At the DFT-PBEsol level, the band of the Si-O stretch of O bonded to Ru and Si (the lower in wavenumber of 2 such; one mode per cell) at the reacting site after the step O-H* + O-Ru(EtCp)* → (O)2Ru* + EtCpH (earlier: Ru(EtCp)(dmpd) binds at O-H and loses dmpd as Hdmpd; dmpd = 2,4-dimethylpentadienyl) on amorphous SiO2 with 4.1 OH per nm² (1.5 nm² cell) (remark: not checked against measurements; one small patch, and a learned potential made the glass; the product may have lower forms) shows an IR band intensity per simulation cell (electric field along the surface normal) of 19 km/mol.